Computed values

r2SCANh gives Ag₁₆UHfTa₁₄O₄₈ (R3, No. 146) a volume of 12 Å³/atom.
DFT (r2SCAN) gives Ba₄Sr₄Y₄Al₃SiO₁₇N₂F (Cm, No. 8) a volume of 14 Å³/atom.
r2SCAN+rVV10 gives BaSrCuGaO₃Se (P4/nmm, No. 129) a volume of 16 Å³/atom.
HSEsol predicts that NaCuTa₂S₄ (R3m, No. 160) has a volume of 16 Å³/atom.
DFT (r2SCAN) predicts that CrTa₁₂O₃₃ (C2, No. 5) has a volume of 14 Å³/atom.
DFT (r2SCAN) gives CoNi₂Al₃Si₄ (I4/mmm, No. 139) a volume of 13 Å³/atom.
DFT (r2SCAN) predicts that ZnO₂ (Pnnm, No. 58) has a volume of 10 Å³/atom.
DFT (r2SCAN) predicts that V₅B₂HSe (I4/mcm, No. 140) has a volume of 10 Å³/atom.